Calculated properties

## Ti3VAl2N2 (No. 156)
DFT (r2SCAN) results
magnetic moment: 0.00 μB/atom

## BaIr2In8 (No. 12)
DFT (r2SCAN) results
formation energy: -0.30 eV/atom

## Mg5RhPd4 (No. 123)
DFT (r2SCAN) results
nearest neighbours (Mg–Rh): 2.68 Å
nearest neighbours (Mg–Pd): 2.71 Å

## NaIn2AcBr6 (No. 146)
r2SCAN+rVV10 results
electron density of states mass: 3.7 m_e
effective density of conduction states at 300 K: 1.8e+20 per cm³
distance to the next conduction band: 0.13 eV
hole mass: 4.5 m_e
hole density of states mass: 6.0 m_e
effective density of valence states at 300 K: 3.7e+20 per cm³

## Ag2AuV3S6 (No. 189)
DFT (r2SCAN) results
remark: With all its spins parallel, the crystal lies 14 meV per spin above this order in r2SCAN, which is far less than in the model. So its spins don't follow the model, and none of these values can be relied on
Curie Weiss temperature: -1160 K

## La2ZnRuO6 (No. 148)
DFT (r2SCAN) results
energy above hull: 11 meV/atom
cohesive energy: 5.84 eV/atom
density: 7.24 g/cm³

## Cs3Mn4P12O36 (No. 8)
r2SCAN+U results
formation energy: -2.45 eV/atom

## Zr2WZn (No. 123)
DFT (r2SCAN) results
unscreened plasma energy of free electrons: 4.78 eV
least unscreened plasma energy over polarisations: 3.90 eV
lowest plasmon: 18.20 eV
sunlight absorbed by an opaque piece: 44 %
daylight through a 10 nm film: 27 %
width of hyperbolic range: 0.00 eV